Simulation summary

rev-vdW-DF2//r2SCAN+rVV10 run on amorphous SiO2 with 4.1 OH per 100 Å² of surface, reaction O-H* + Ta(NMe2)5 → O-Ta(NMe2)4* + HNMe2 (Ta(NMe2)5 = pentakis(dimethylamido)tantalum), 1.45 nm² surface unit cell (remark: r2SCAN+rVV10 missed its lab check on barriers; a lower path may exist; one patch of a glass that a learned potential made; the slab has a lower form) finished: activation barrier (from the adsorbed state) = 0.03 eV, transition-state energy (relative to the separated reactants) = -1.09 eV